Simulation summary

langasite-type La3Zn3Ge2SbO14 / HSE06 hybrid DFT / calculated energy band gap: 4.77 eV